α-cristobalite SiO2(101) with a single-silanol density of 4.9 nm⁻², band of the Ru-C stretch of CH bonded to two C and Ru (mixed with the skeletal bend at C bonded to three C and Ru; skeletal bend at Ru bonded to five C and two O; one mode per cell) at the reacting site after the step O-H* + Ru(EtCp)(dmpd) → O-Ru(dmpd)* + EtCpH (dmpd = 2,4-dimethylpentadienyl), simulation cell of 1.6 nm²
functional: rev-vdW-DF2
remark: the product may have lower forms
mean length of the stretching bonds: 2.148 Å